First-principles data

| crystal | space group | system | theory | ionization energy [eV] | experiment |
|---|---|---|---|---|---|
| K2Au2GeSe4 | Fddd, orthorhombic | (010) face, 14.0 Å film | PBE | 5.2 | - |
| α-PbO2-type SnO2 | Pbcn | (001) surface, 10.6 Å film | PBE | 7.3 | SnO2 (P42/mnm): ionisation energy = 8.6 eV |